First-principles data

Ga5H9 (space group I4mm), pressure: 2 GPa | r²SCAN+D3(BJ) | strong-absorption onset (α = 10 μm⁻¹) 2.860 eV | reflectance at 589 nm 20.11 % | real part of the complex refractive index at 589 nm 2.626 | imaginary part of the refractive index at 589 nm 0.000 | real part of the complex refractive index at 193 nm 1.492 | imaginary part of the refractive index at 193 nm 1.641
AsAu2GaSe4 (space group I-4) | AM05 | strong-absorption onset (α = 10 μm⁻¹) 1.011 eV | reflectance at 589 nm 41.08 % | real part of the complex refractive index at 589 nm 2.868 | imaginary part of the refractive index at 589 nm 2.124 | real part of the complex refractive index at 193 nm 1.858 | imaginary part of the refractive index at 193 nm 2.010